Computed values

compound  symmetry  system  method  remark  ΔH relative to the NiAs structure type [meV/atom]
MnS  P4/nmm  at 2 GPa  LDA  doubtful: it includes the strain energy of another functional's geometry  69.10
delta-MoN  P63mc  at 10 GPa, started as P63mc  PW91  doubtful: it includes the strain energy of another functional's geometry  -10.67
PbGe  P63mc  at 4.5 GPa  LDA  doubtful: it includes the strain energy of another functional's geometry  155.8